Calculated properties

r2SCAN meta-GGA run on NiCuSn2 (Pmma) finished: mean Bader basin volume (Ni) = 13.5 Å³, mean Bader basin volume (Cu) = 12.8 Å³, mean Bader basin volume (Sn) = 23.1 Å³